Simulation summary

amorphous Si44N62H26 (a model of SiN:H at 20 at.% H concentration), reaction Si-H + HF → Si-F + H2 of one molecule with one Si-H bond, one typical 1.49 Å Si–H bond, bonded neighbours: 1 H and 3 N for the target Si, 1 Si for the outgoing H by r2SCAN+rVV10 (remark: the glass is a bond-switching model) → zero-point shift in the energy of the molecular precursor state at the bond (free gas and empty glass as reference) 0.06 eV, ΔZPE‡ relative to the separated gas molecule and glass host -0.05 eV, ZPE of products minus ZPE of reactants (free gas and empty glass as reactants, by-product removed to the gas phase) -0.15 eV
carbon-doped oxide (SiCOH) with two CH3 for every three Si (amorphous Si27C18O45H54 model), reaction Si-O + H2 → Si-H + H-O of one molecule with one Si-O bond, representative scissile bond of 1.64 Å, attacked Si center bearing 3 O and 1 C, departing O 2-fold coordinated by Si with a bond angle of 138° by r2SCAN+rVV10 (remark: the glass is a bond-switching model) → zero-point shift in the energy of the molecular precursor state at the bond (free gas and empty glass as reference) 0.05 eV, ΔZPE‡ relative to the separated gas molecule and glass host 0.12 eV, ΔZPE of reaction (vs. free molecule + bare glass) 0.23 eV
ZrSiO4 (amorphous), reaction Si-O + H2O → Si-OH + H-O of one molecule with one Si-O bond, local environment of one typical 1.64 Å bond: 4 O around the attacked Si, 1 Si and 2 Zr around the leaving O, whose remaining bonds make 113° and 132° with that bond by r2SCAN+rVV10 (remark: a learned potential made the glass; other bonds change too) → zero-point shift in the energy of the molecular precursor state at the bond (free gas and empty glass as reference) 0.11 eV, ΔZPE of reaction (vs. free molecule + bare glass) 0.11 eV
a-SiOCN containing 11 at.% H (Si40O40N18C10H14 cell), reaction Si-C + HF → Si-F + H-C of one molecule with one Si-C bond, at one 1.98 Å bond picked for a low transition state, with the attacked Si bonded to 2 O, 1 N and 1 C, and the leaving C to 2 H and 2 Si at angles of 97°, 109° and 140° to the bond by r2SCAN+rVV10 (remark: the glass is a bond-switching model) → zero-point shift in the energy of the molecular precursor state at the bond (free gas and empty glass as reference) 0.08 eV, ΔZPE‡ relative to the separated gas molecule and glass host -0.04 eV, ΔZPE of reaction (vs. free molecule + bare glass) 0.13 eV